Simulation summary

compound & space group & functional & remark & excess enthalpy over a mechanical mixture of P6322 SiO$_2$ and P6322 GeO$_2$ [meV/atom] \\
\hline
Ge3 O8 Si1 & #143 & PBEsol & doubtful: the cell and its end members may not have kept one structure & 7.761 \\
Ge1 O8 Si3 & #143 & PBE & doubtful: the cell and its end members may not have kept one structure & 6.434 \\
Ge1 O4 Si1 & #173 & r2SCAN & doubtful: the cell and its end members may not have kept one structure & 9.935 \\